Computed values

crystal, symmetry, case, theory, result
CsRbMg2Sb2, P4mm, "Bi substituting for Mg, 1 in 16", r2SCAN meta-GGA, lattice constant a 4.973 Å; lattice constant c 8.780 Å; mean distance from the doped site to its 4 nearest neighbours 3.130 Å; change in volume per atom 1.569 %
Ba2Sr2SO3, I4/mmm, -, r2SCAN meta-GGA, volume 22.8 Å³ per atom